Computed values

| compound | case | method | remark | result |
|---|---|---|---|---|
| interstitial O at the (11-21)[1-100] symmetric tilt grain boundary in hcp Ti | 1 O/(0.25 nm² GB), tension ⊥ GB, T = 0 K, fixed lateral cell, 36-site bicrystal, min. width 5.1 Å, GB–GB distance 13 Å, ε vs. clean bicrystal length, tension > 0 | DFT (r2SCAN) | a lower structure of the boundary may exist; the cell's two boundaries interact; the boundary hardly binds this guest, so it's unlikely to reach this coverage; not fully relaxed; a rearranged structure's, as it has already given way in part | normal traction at 30.75% strain 11.4 GPa; normal traction at 31.5% strain 12.4 GPa; normal traction at 33% strain 12.5 GPa |
| (0001) twin boundary in WC-type TaN | tension ⊥ GB, T = 0 K, fixed lateral cell, 16-site bicrystal, min. width 2.9 Å, GB–GB distance 11 Å, E_cut 520 eV, ε vs. clean bicrystal length, tension > 0 | DFT (PBEsol) | not fully relaxed | normal traction at 21% strain 57.9 GPa |
| perfect crystal of fluorite NiSi2 | 0 K tensile loading normal to (111), laterally clamped and unsheared, slip excluded by the minimal cell, tension-positive convention | RPBE | - | normal traction at 36% strain 24.3 GPa; normal traction at 39% strain 24.4 GPa; normal traction at 39.75% strain 24.4 GPa; normal traction at 40.5% strain 24.4 GPa; normal traction at 42% strain 24.3 GPa; normal traction at 45% strain 23.9 GPa |
| Sc substituting for Cu at the Σ5 (210)[001] symmetric tilt grain boundary in fcc Cu | one Sc atom per 0.14 nm² of boundary, pulled along its normal at 0 K with the lateral lattice held, 30-site bicrystal 3.6 Å across at its narrowest with boundaries 12 Å apart, strain counted from the clean bicrystal's length, tension positive | RPBE | not fully relaxed; a rearranged structure's, as it has already given way in part | normal traction at 30% strain 6.5 GPa |
| the Σ9 (221)[1-10] symmetric tilt grain boundary in fcc Ir | pulled along its normal at 0 K with the lateral lattice held, 76-site bicrystal 5.4 Å across at its narrowest with boundaries 13 Å apart, 450 eV cutoff, strain counted from the clean bicrystal's length, tension positive | RPBE | not fully relaxed | normal traction at 9.75% strain 16.8 GPa; normal traction at 10.5% strain 17.3 GPa; normal traction at 12% strain 18.7 GPa |
| Bi solute occupying a host-atom site in the Σ5 (210)/[001] symmetric tilt GB of fcc Al | 1 Bi/(0.18 nm² GB), tension ⊥ GB, T = 0 K, fixed lateral cell, 32-site bicrystal, min. width 4.0 Å, GB–GB distance 15 Å, ε vs. clean bicrystal length, tension > 0 | DFT (r2SCAN) | - | normal traction at 21% strain 4.0 GPa |
| Σ3 (111)[11̄0] symmetric tilt grain boundary in CsCl-type RhAl | tension ⊥ GB, T = 0 K, fixed lateral cell, 28-site bicrystal, min. width 4.2 Å, GB–GB distance 12 Å, E_cut 450 eV, ε vs. clean bicrystal length, tension > 0 | DFT (PBEsol) | - | normal traction at 12% strain 13.7 GPa |
| Σ3 (111)[1-10] symmetric tilt grain boundary in fluorite CoSi2 | tension ⊥ GB, T = 0 K, fixed lateral cell, 30-site bicrystal, min. width 3.8 Å, GB–GB distance 15 Å, E_cut 450 eV, ε vs. clean bicrystal length, tension > 0 | DFT (r2SCAN) | a lower structure of the boundary may exist; the cell has a further fault beside this boundary; not fully relaxed | normal traction at 14.25% strain 17.3 GPa; normal traction at 15% strain 16.0 GPa |
| Σ7 (21-30)[0001] symmetric tilt grain boundary in hcp Ru | tension ⊥ GB, T = 0 K, fixed lateral cell, 54-site bicrystal, min. width 4.3 Å, GB–GB distance 12 Å, E_cut 450 eV, ε vs. clean bicrystal length, tension > 0 | DFT (PBEsol) | - | normal traction at 0% strain 0.8 GPa; normal traction at 3% strain 13.9 GPa; normal traction at 6% strain 23.3 GPa; normal traction at 9% strain 29.8 GPa; normal traction at 12% strain 32.8 GPa; normal traction at 13.5% strain 32.9 GPa |
| Σ13 (431)[-111] symmetric tilt grain boundary in bcc Mo | tension ⊥ GB, T = 0 K, fixed lateral cell, 40-site bicrystal, min. width 2.7 Å, GB–GB distance 13 Å, E_cut 450 eV, ε vs. clean bicrystal length, tension > 0 | DFT (PBEsol) | - | normal traction at 0% strain 0.2 GPa; normal traction at 3% strain 10.1 GPa; normal traction at 6% strain 18.1 GPa; normal traction at 9% strain 24.4 GPa; normal traction at 12% strain 29.1 GPa; normal traction at 13.5% strain 30.7 GPa |
| interstitial O segregant at a Σ9 symmetric tilt grain boundary in BCC W (boundary plane (114), tilt axis [11̄0]) | 1 O/(0.21 nm² GB), tension ⊥ GB, T = 0 K, fixed lateral cell, 34-site bicrystal, min. width 4.5 Å, GB–GB distance 13 Å, ε vs. clean bicrystal length, tension > 0 | RPBE | not fully relaxed | normal traction at 18% strain 14.5 GPa; normal traction at 21% strain 14.9 GPa |